formula & symmetry & case & method & remark & result \\
\hline
Ba3Zn2Sn2 & C2/m & Y substituting for Ba (8-fold site), 1 in 12 & r2SCAN & - & density of states N(E) averaged over approximately EF ± 0.4 eV 0.587 states/eV per atom \\
hexagonal Ti₃Sn & - & Ag incorporated on the Sn sublattice (Ag_Sn), 16.7% Ag & vdW-DF3-opt1 & doubtful: the average over energy may be far from the value at the Fermi level itself, and can even change the other way & density of states N(E) averaged over approximately EF ± 0.4 eV 1.249 states/eV per atom \\
TaPd & P4/nmm & Al incorporated on the Pd sublattice (Al_Pd), 1 in 16 & HSE06 & - & density of states N(E) averaged over approximately EF ± 0.4 eV 0.456 states/eV per atom \\
NiAs-type IrSn & - & Zr incorporated on the Sn sublattice (Zr_Sn), 12.5% Zr & r²SCAN+SOC & - & density of states N(E) averaged over approximately EF ± 0.4 eV 0.495 states/eV per atom \\
γ-TiAl & - & - & LDA & - & density of states N(E) averaged over approximately EF ± 0.4 eV 0.891 states/eV per atom \\
AuAg & P-3m1 & neutral Ar at an interstitial site (Arᵢ), 36-atom cell & r2SCAN & doubtful & density of states N(E) averaged over approximately EF ± 0.4 eV 0.293 states/eV per atom \\
NbCoAl & I4mm & Ta incorporated on the Nb sublattice (Ta_Nb), 1 in 9 & PBEsol & - & density of states N(E) averaged over approximately EF ± 0.4 eV 0.858 states/eV per atom; electron spin polarization in an energy window around EF -0.50 %; net spin magnetization integrated over the cell 0.430 μB; max. atomic spin moment ms 0.055 μB \\
Ti₃Cu₄Si₂ & P-62m & neutral Ti monovacancy (V_Ti), 27-atom cell & PBEsol & - & density of states N(E) averaged over approximately EF ± 0.4 eV 0.578 states/eV per atom \\
Nb₂VMo & Fm-3m & - & LDA & - & density of states N(E) averaged over approximately EF ± 0.4 eV 1.256 states/eV per atom \\
Ca₂Pt₂In & C2/c & - & r2SCAN & - & density of states N(E) averaged over approximately EF ± 0.4 eV 0.355 states/eV per atom \\
Sc₃Cu₄Sn₂ & P31m & neutral Cu monovacancy (V_Cu) (6-fold site), 27-atom cell & PBEsol & - & density of states N(E) averaged over approximately EF ± 0.4 eV 0.633 states/eV per atom \\
TiWPt2Si4 & P4/mmm & - & HSE12s & - & density of states N(E) averaged over approximately EF ± 0.4 eV 0.377 states/eV per atom \\
Ge₄SiC & I-4m2 & neutral Si on the Ge site (Si_Ge) (next to 2 Ge and 2 Si), 30-atom cell & GFN1-xTB (tight binding) & - & density of states N(E) averaged over approximately EF ± 0.4 eV 0.079 states/eV per atom \\
delta-Pd2Al3 & P-3m1 & - & r²SCAN+SOC & - & density of states N(E) averaged over approximately EF ± 0.4 eV 0.228 states/eV per atom \\
Pt2SSe2Te & Pm & neutral Se interstitial, 24-atom cell & BEEF-vdW & - & density of states N(E) averaged over approximately EF ± 0.4 eV 0.282 states/eV per atom \\
Mo₆ScCo₁₇ & C2 & - & TASK & - & density of states N(E) averaged over approximately EF ± 0.4 eV 0.921 states/eV per atom \\
Ta₂Se & P4/nmm & Zr incorporated on the Ta sublattice (Zr_Ta) (14-fold site), 1 in 16 & rMS-RPBEl & - & density of states N(E) averaged over approximately EF ± 0.4 eV 0.562 states/eV per atom \\
Na₂RuF₆ & P-31m & neutral Ru on the Na site (Ru_Na), 27-atom cell & WC & - & density of states N(E) averaged over approximately EF ± 0.4 eV 0.466 states/eV per atom; electron spin polarization in an energy window around EF -86.36 %; net spin magnetization integrated over the cell 5 μB; max. atomic spin moment ms 1.120 μB \\
Ir₇In & Fm-3m & neutral B at an interstitial site (Bᵢ), 32-atom cell & optB88-vdW & - & density of states N(E) averaged over approximately EF ± 0.4 eV 0.805 states/eV per atom \\
Ca₂Cu₄Si₃P & P4mm & neutral Cu monovacancy (V_Cu) (next to 2 P and 2 Si), 30-atom cell & r2SCAN & - & density of states N(E) averaged over approximately EF ± 0.4 eV 0.271 states/eV per atom \\
Hf₄NbC₅ & C2/m & neutral Hf monovacancy (V_Hf) (site 1 of 2), 30-atom cell & PBEsol & doubtful: it relaxed to a cell whose proportions differ from the given one's by over 8% & density of states N(E) averaged over approximately EF ± 0.4 eV 0.351 states/eV per atom \\
La₅Ir₂O₁₂ & C2/m & neutral O monovacancy (V_O) (site 1 of 4), 38-atom cell & MS1 & doubtful: the average over energy may be far from the value at the Fermi level itself, and can even change the other way & density of states N(E) averaged over approximately EF ± 0.4 eV 0.397 states/eV per atom \\
hexagonal Mn₃Ge & - & Cu incorporated on the Ge sublattice (Cu_Ge), 1 in 6 & r2SCAN & - & density of states N(E) averaged over approximately EF ± 0.4 eV 0.754 states/eV per atom; electron spin polarization in an energy window around EF -41.80 %; net spin magnetization integrated over the cell 64.92 μB; max. atomic spin moment ms 3.741 μB \\
Mg₆IrZn & I4/mmm & Sn incorporated on the Zn sublattice (Sn_Zn), 1 in 9 & r2SCAN & - & density of states N(E) averaged over approximately EF ± 0.4 eV 0.298 states/eV per atom \\
TiMoN₂ & P6₃/mmc & - & AM05 & - & density of states N(E) averaged over approximately EF ± 0.4 eV 0.421 states/eV per atom \\
SnMoTe₄ & P-6m2 & - & HSE06 & doubtful & density of states N(E) averaged over approximately EF ± 0.4 eV 0.324 states/eV per atom \\
TiMoS₂SeTe & Pm & - & rVV10 & - & density of states N(E) averaged over approximately EF ± 0.4 eV 0.615 states/eV per atom \\
TiNiSi & P-62m & neutral Ni monovacancy (V_Ni), 27-atom cell & HSE06 & - & density of states N(E) averaged over approximately EF ± 0.4 eV 0.403 states/eV per atom \\
Ag2GaSnSe4 & I-4 & neutral Ga-on-Sn antisite, 40-atom cell & PBEsol & - & density of states N(E) averaged over approximately EF ± 0.4 eV 0.251 states/eV per atom \\
VW2GeSi5 & I4mm & - & r2SCAN & - & density of states N(E) averaged over approximately EF ± 0.4 eV 0.245 states/eV per atom \\
Sc₃C & Immm & - & HSEsol & - & density of states N(E) averaged over approximately EF ± 0.4 eV 0.791 states/eV per atom \\
Co3Si2 & P-3m1 & Sb substituting for Si, 1 in 12 & HSE06 & - & density of states N(E) averaged over approximately EF ± 0.4 eV 0.207 states/eV per atom \\